Computed values

Formula, System, Method, Remark, Result
unsupported 6-cation-layer (001) slab cleaved from ferroelectric o-HfO2 (Pca21), "polar axis c, with 2 × (O added as a peroxide) on each face per 26 Å² cell, faces named by its polarization as cut", PBEsol on r²SCAN+rVV10 geometries, "not checked against measurements; the film left that phase as it relaxed, and what it became depends on the search; rough, as the bare film leaves this phase", "energy to add oxygen from O2 to the adsorbate-free film as peroxide, per added atom (negative if downhill) 0.215 eV"
ligand exchange [TaO(OH)3(H2O)2] + C5H8O2 → [Ta(C5H7O2)(OH)4] + 2 H2O in water, "ligand, in any protonation state: acetylacetonate", ωB97M-V/SMD//B3LYP-D4 with 12 explicit outer waters, "not checked against measurements, and ωB97M-V/SMD's mean absolute error on binding constants is 1.8 log units", log Keq at 25 °C 4.2; standard-state reaction Gibbs free energy (25 °C) -23.9 kJ/mol